DFT results

a single W adatom on one layer of pseudomorphic Zn on Cu(100) was studied in transition-state theory on PBEsol with r2SCAN+rVV10's prefactor (remark: not checked against measurements; a lower route may have been missed; the adatom is metastable, as it's lower once it enters or rearranges the surface; functionals disagree on its spin; the added element's arrangement is assumed; the prefactor is assumed, and may be tenfold off), where its adatom-surface atom exchange rate per path at 25 °C equals 1.3e+10 s⁻¹ and its adatom-surface atom exchange rate per path at 100 °C equals 3.6e+10 s⁻¹.